amorphous form of Ga₂O₃, O atom (bonded to 3 Ga; 3.47 Å from the defect) at an O vacancy (charge 0; the missing O was bonded to 3 Ga; nearest metals Ga at 1.6 Å, Ga at 1.6 Å, Ga at 3.0 Å, Ga at 3.1 Å and Ga at 3.8 Å); HSE06 on r2SCAN geometries (remark: such values missed their lab check; a learned potential made the glass; the sign means little, as η is near 1); ¹⁷O quadrupolar coupling constant C_Q: 5.54 MHz
H-covered InP(001)-2×2, reaction InCH3(g) + H* → InH(CH3)* (insertion in a surface bond) at a surface P atom, one H on each dimer, 1.39 nm² cell; r2SCAN+rVV10; ZPE contribution to the surface reaction barrier E_a, referenced to the adsorbed reactant: -0.08 eV; zero-point vibrational energy (ZPVE) correction to the TS energy, relative to the separated reactants: -0.05 eV; zero-point vibrational energy (ZPVE) correction to the adsorption energy of the reactant before it reacts: 0.03 eV; ZPE correction to the reaction energy, separated reactants → product: 0.01 eV